When Ti2O3 (R-3c) is measured, the bulk modulus is 206.44 GPa (α-Al2O3 type, 296 K, isothermal, Hill average of single-crystal constants, ultrasonic pulse). With PBEsol, we obtain for corundum-type Ti2O3 [R-3c] a bulk modulus B0 of 234 GPa.

With HSE06+D3, we obtain for iron niobium sulfide (FeNb2S6) [#8] a bulk modulus B0 of 45 GPa.

With HSE06, we obtain for lanthanum yttrium copper silicide (LaYCu4Si4) [#65] a bulk modulus B0 of 113 GPa.

With PBEsol, we obtain for FeNi2 [I41/amd] a bulk modulus B0 of 220 GPa.

Calculations on intermetallic La3Pt2In3 [#189] with PET-OMat-S (machine-learned potential) yield a bulk modulus B0 of 63 GPa.

Calculations on Sr2Pt2Sn [C2/c] with PBEsol yield a bulk modulus B0 of 72 GPa.

Calculations on intermetallic Nb2TaV2Al [#12] with PET-MAD-S 1.6 (machine-learned potential) yield a bulk modulus B0 of 151 GPa.

Calculations on intermetallic ScAu3 [#59] with PET-OMat-S (machine-learned potential) yield a bulk modulus B0 of 119 GPa.

With PET-MAD-S 1.6 (machine-learned potential), we obtain for Ag4Zn4InGa3 [P3m1] a bulk modulus B0 of 73 GPa.

With r2SCAN, we obtain for intermetallic MnCo3Al2 [#123] a bulk modulus B0 of 177 GPa.

Calculations on SrRh2Zn2 [I4/mmm] with MACE-MPA-0 (machine-learned potential) yield a bulk modulus B0 of 72 GPa.

Calculations on yttrium gallium oxide (Y3GaO) [#63] with r2SCAN yield a bulk modulus B0 of 83 GPa.

Calculations on magnesium orthovanadate (Mg3V2O8) [#166] with HISS yield a bulk modulus B0 of 130 GPa.

With PBEsol, we obtain for InMgSiN3 [#9] a bulk modulus B0 of 162 GPa.

With PET-MAD-S 1.6 (machine-learned potential), we obtain for Nb12Bi3Sb [Fm-3] a bulk modulus B0 of 143 GPa.

Calculations on PtCs2IClBr2 [#6] with PET-OMat-S (machine-learned potential) yield a bulk modulus B0 of 8 GPa.

Calculations on CdNa2SiSe3S [#8] with PET-OMAD-S (machine-learned potential) yield a bulk modulus B0 of 28 GPa.

Calculations on intermetallic Pt2Al [#62] with r2SCAN yield a bulk modulus B0 of 224 GPa.

With SevenNet-0 (machine-learned potential), we obtain for barium magnesium gold silicide (Ba2MgAu6Si) [#166] a bulk modulus B0 of 64 GPa.

Calculations on Hf2SiGe [P4/mmm] with r2SCAN yield a bulk modulus B0 of 124 GPa.

Calculations on Sc2TiVO6 [R3] with PBEsol (remark: not the ground state) yield a bulk modulus B0 of 199 GPa.

With PET-OMAD-S+D3(BJ) (machine-learned potential), we obtain for CaMg2PBi [#156] a bulk modulus B0 of 50 GPa.

Calculations on scandium zirconium tin carbide (ScZrSnC) [#187] with PBEsol yield a bulk modulus B0 of 119 GPa.

With PET-OMat-S (machine-learned potential), we obtain for intermetallic ZnLaSn [#139] a bulk modulus B0 of 55 GPa.